| Compound | Symmetry | System | Functional | Remark | Result |
|---|---|---|---|---|---|
| InGaZnO4 | P2/m | W on In's site, with its cations ordered, on the In site with 6 O neighbours at a mean 2.19 Å, net spin 1 μB at charge +2 and 2 μB at charge +1 | DD-r2SCAN | such barriers missed their lab check, and real ones can be far lower | classical electron trapping barrier from configuration-coordinate potential energy curves, defect charge +2 before capture 0.00 eV; ΔEb for e⁻ capture (Marcus), initial charge state +2 0.00 eV; Marcus barrier for valence-band hole capture by the +1 charge state 1.03 eV |
| neutral N atom interacting with a neutral Rb atom in vacuum | - | lowest electronic state found, spin-unrestricted | scalar-relativistic r2SCAN | - | N↑ − N↓ at 2 Å separation 2; N↑ − N↓ at 2.2 Å separation 2 |
| gas-phase dissociative ionization e⁻ + Ge(OH)(dmap) → Ge(OH) + dmap⁺ (rearranged) + 2 e⁻ | - | dmap: 1-dimethylamino-2-propoxo | r2SCAN-D4//ωB97X-D3(BJ) | not checked against measurements | minimum energy thermochemically required for the reaction at 0 K 9.29 eV |
| gas-phase dissociative electron attachment e⁻ + 1,3-C4F6 → CF2CFCCF2⁻ + F | - | parent molecule: hexafluoro-1,3-butadiene | PBE0-D3(BJ)//ωB97X-D3(BJ) | not checked against measurements | minimum energy thermochemically required for the reaction at 0 K 2.35 eV |
| gaseous ReF | - | name: rhenium monofluoride | ωB97M-V//ωB97X-D3(BJ) | not checked against measurements | vertical detachment energy (VDE) of the anion 1.87 eV |
| the gas-phase reaction Zr(N(CH3)2)4 + SiH(NH2)3 → ZrH(N(CH3)2)3 + Si(NH2)3(N(CH3)2) | - | second reactant: a molecular model of a hydride on nitride; surface modeled: silicon nitride | PBE0-D3(BJ)//ωB97X-D3(BJ) | not checked against measurements | reaction enthalpy ΔHr (298 K) 25.9 kJ/mol |
| scission of surface-bound Zn(C2H5)2Cl into surface-bound Zn(C2H5)Cl and C2H5 on Ru(0001) | - | - | RPBE//rev-vdW-DF2 | a reactant or product has no intact minimum; further bonds break past the saddle; the top lies below the separated reactants or products | activation barrier relative to the adsorbed reactant -0.04 eV |
| neutral Rb atom interacting with a neutral Re atom in vacuum | - | lowest electronic state found | scalar-relativistic r2SCAN | - | HOMO energy at 0.8 Å -5.68 eV; HOMO energy at 0.9 Å -5.50 eV; HOMO energy at 1 Å -4.85 eV; HOMO energy at 1.1 Å -5.06 eV; HOMO energy at 1.2 Å -4.90 eV; HOMO energy at 1.3 Å -4.41 eV |
| dried amorphous SiO2 surface exposing strained Si sites (free OH density 1.4 nm⁻²) | - | reaction O-H* + Hf(NEtMe)4 → O-Hf(NEtMe)3* + HNEtMe (Hf(NEtMe)4 = tetrakis(ethylmethylamido)hafnium), 1.45 nm² cell | r2SCAN+rVV10 | one patch of a glass that a learned potential made; the path is probably at a poor site; the slab has a lower form | d(Hf–O) of the new bond in the product 1.98 Å |
| Ga-Zn-O in the amorphous phase (Ga:Zn at. ratio 5:1) | - | Ga atom (bonded to 4 O at 1.79 to 1.92 Å), defect-free, quenched sample 2 | r2SCAN with semicore states | such values missed their lab check; a learned potential made the glass | ⁷¹Ga quadrupolar coupling constant C_Q 25.3 MHz |
| 4H-SiC | - | defect pair of Ti replacing Si and a missing Si atom, 4H polytype, charge -2, spin 1, on the hexagonal site of Si and the quasi-cubic site of Si, about Cs symmetry | PBEsol on HSE06 geometries | - | summed spin population Σρ(C) 1.85 electrons; summed spin population Σρ(Si) 0.15 electrons; summed spin population Σρ(Ti) 0.00 electrons |
| CH3NCH2(ads) → CH2NCH2(ads) + H(ads) on Si-terminated tetragonal MoSi2(112) | - | - | optB88-vdW//rev-vdW-DF2 | not checked against measurements | surface reaction energy ΔE, each adsorbate in its own cell -0.42 eV |
| Cl/Al(111) with 4.8 Cl atoms nm⁻² adsorbed on the originally clean surface | - | 0.83 nm² cell | rev-vdW-DF2//r2SCAN+rVV10 | a rebuilt layer, which a real surface needn't reach; r2SCAN+rVV10 missed its lab check on level shifts | work function Φ 5.27 eV; ΔWF vs. unmodified surface 1.03 eV |
| MoSi2-type Ti2Pd | I4/mmm | - | PBEsol + Boltzmann transport with electron-phonon scattering | the same calculation in r2SCAN missed its lab check on Hall coefficients for a constant mean free path | low-field ordinary Hall constant at 295 K for a field applied along the a direction (positive if hole-like) 1.07 ×10⁻¹⁰ m³/C; ordinary weak-field Hall coefficient at 295 K with the field along the c axis (negative for electron-like carriers) -1.22 ×10⁻¹⁰ m³/C; low-field ordinary Hall constant at 295 K, averaged over field directions (positive if hole-like) 0.307 ×10⁻¹⁰ m³/C; 295 K Hall mobility calculated from directional means (phonon scattering only) 2.1 cm² V⁻¹ s⁻¹ |
| the reaction CoCl2* + SiCl3* → CoCl* + SiCl4* on Si-terminated CoSi2(111) | - | - | r2SCAN+rVV10//rev-vdW-DF2 | the same calculation in rev-vdW-DF2 missed its lab check; further bonds break past the saddle | activation barrier with respect to the separately adsorbed reactants 1.35 eV |
| gas-phase reaction Sn(OtBu)4 + HF → SnF(OtBu)3 + tBuOH | - | - | transition-state theory on ωB97M-V//PBE0-D3(BJ) | not checked against measurements; the saddle lies below the separated products; the reactants first form a complex; the barrier from the reactants' complex may be much higher | log10 of the effective first-order rate constant in s⁻¹ for 100 Pa of coreactant at 200 °C 5.1; log10 of the effective first-order rate constant in s⁻¹ for 100 Pa of coreactant at 300 °C 4.7; log10 of the effective first-order rate constant in s⁻¹ for 100 Pa of coreactant at 400 °C 4.4 |